Simulation summary

| compound | space group | system | method | remark | result |
|---|---|---|---|---|---|
| In4As3P | #25 | K replacing In (KIn) | the study of a defect in DD-RSH-CAM (with r2SCAN+rVV10's lattice and size correction) | - | EC − ED (DD-RSH-CAM) 0.52 eV; DD-RSH-CAM acceptor ionisation energy of the defect, measured from the valence band edge 0.48 eV; distance of the deepest charge transition level from the closer band edge, calculated with DD-RSH-CAM 0.22 eV |
| Ba6ZrO8 | Fm-3m | interstitial S | the study of a defect in DD-RSH-CAM (with r2SCAN's lattice and size correction) | - | EC − ED (DD-RSH-CAM) 2.21 eV; DD-RSH-CAM acceptor ionisation energy of the defect, measured from the valence band edge 3.25 eV; distance of the deepest charge transition level from the closer band edge, calculated with DD-RSH-CAM 2.21 eV |
| orthorhombic BiSbSe3 | #62 | Bi interstitial (Bi_i) | a hydrogen-like model (on r2SCAN+rVV10's band mass) | a hydrogen-like estimate | EC − ED (DD-RSH-CAM) 0.00 eV |
| Cd3ZnTe4 | #121 | H interstitial (H_i) | the study of a defect in DD-RSH-CAM (with r2SCAN's lattice and size correction) | - | EC − ED (DD-RSH-CAM) 0.63 eV; DD-RSH-CAM acceptor ionisation energy of the defect, measured from the valence band edge 1.42 eV; distance of the deepest charge transition level from the closer band edge, calculated with DD-RSH-CAM 0.63 eV; E_f(H_i⁺) at the VBM (DD-RSH-CAM, relative to H2 gas) 0.87 eV |
| beta-Al2Te3 | - | Te interstitial (Te_i) | the study of a defect in DD-RSH-CAM (with r2SCAN+rVV10's lattice and size correction) | - | EC − ED (DD-RSH-CAM) 2.28 eV; DD-RSH-CAM acceptor ionisation energy of the defect, measured from the valence band edge 2.10 eV; distance of the deepest charge transition level from the closer band edge, calculated with DD-RSH-CAM 0.76 eV |
| SnTe | #62 | Ge interstitial (Ge_i) | the study of a defect in DD-RSH-CAM (with r2SCAN+rVV10's lattice and size correction) | - | EC − ED (DD-RSH-CAM) 0.01 eV; distance of the deepest charge transition level from the closer band edge, calculated with DD-RSH-CAM 0.13 eV |
| B3 BeTe | - | missing Te atom (VTe) | the study of a defect in DD-RSH-CAM (with r2SCAN's lattice and size correction) | - | EC − ED (DD-RSH-CAM) 1.31 eV; DD-RSH-CAM acceptor ionisation energy of the defect, measured from the valence band edge 2.39 eV; distance of the deepest charge transition level from the closer band edge, calculated with DD-RSH-CAM 1.45 eV |
| Cd2Zn2Te3Se | #5 | Cd interstitial (Cd_i) | the study of a defect in DD-RSH-CAM (with r2SCAN+rVV10's lattice and size correction) | - | EC − ED (DD-RSH-CAM) 0.24 eV; distance of the deepest charge transition level from the closer band edge, calculated with DD-RSH-CAM 0.60 eV |
| alpha-P4S3 | - | K interstitial (K_i) | the study of a defect in DD-RSH-CAM (with r2SCAN+rVV10's lattice and size correction) | - | EC − ED (DD-RSH-CAM) 0.59 eV; DD-RSH-CAM acceptor ionisation energy of the defect, measured from the valence band edge 3.61 eV; distance of the deepest charge transition level from the closer band edge, calculated with DD-RSH-CAM 0.59 eV |
| 2H-SiC | - | Li interstitial (Li_i) | a hydrogen-like model (on r2SCAN's band mass) | a hydrogen-like estimate | EC − ED (DD-RSH-CAM) 0.05 eV; distance of the deepest charge transition level from the closer band edge, calculated with DD-RSH-CAM 0.05 eV |
| ZnInGaO4 | #160 | Co replacing Zn (CoZn) | the study of a defect in DD-RSH-CAM (in r2SCAN's lattice) | - | EC − ED (DD-RSH-CAM) 2.03 eV; distance of the deepest charge transition level from the closer band edge, calculated with DD-RSH-CAM 2.03 eV |
| Sr5Bi3N | I4/mcm | interstitial Ca | the study of a defect in DD-RSH-CAM (in r2SCAN+rVV10's lattice) | - | EC − ED (DD-RSH-CAM) 0.07 eV; distance of the deepest charge transition level from the closer band edge, calculated with DD-RSH-CAM 0.32 eV |
| dimorphite (As4S3) | - | Cd interstitial (Cd_i) | the study of a defect in DD-RSH-CAM (with r2SCAN+rVV10's lattice and size correction) | - | EC − ED (DD-RSH-CAM) 1.11 eV; DD-RSH-CAM acceptor ionisation energy of the defect, measured from the valence band edge 2.75 eV; distance of the deepest charge transition level from the closer band edge, calculated with DD-RSH-CAM 1.30 eV |
| Zn4SeS3 | #160 | He replacing Zn (HeZn) | the study of a defect in DD-RSH-CAM (with r2SCAN's lattice and size correction) | - | EC − ED (DD-RSH-CAM) 2.63 eV; DD-RSH-CAM acceptor ionisation energy of the defect, measured from the valence band edge 0.79 eV; distance of the deepest charge transition level from the closer band edge, calculated with DD-RSH-CAM 1.45 eV |
| Ag3AsS4 | Pmn21 | interstitial O | the study of a defect in DD-RSH-CAM (in r2SCAN's lattice) | - | EC − ED (DD-RSH-CAM) 2.02 eV; DD-RSH-CAM acceptor ionisation energy of the defect, measured from the valence band edge 2.19 eV; distance of the deepest charge transition level from the closer band edge, calculated with DD-RSH-CAM 0.21 eV |
| SnGe7Te8 | #160 | Pb interstitial (Pb_i) | the study of a defect in DD-RSH-CAM (with r2SCAN+rVV10's lattice and size correction) | - | EC − ED (DD-RSH-CAM) 0.20 eV; DD-RSH-CAM acceptor ionisation energy of the defect, measured from the valence band edge 0.22 eV; distance of the deepest charge transition level from the closer band edge, calculated with DD-RSH-CAM 0.20 eV |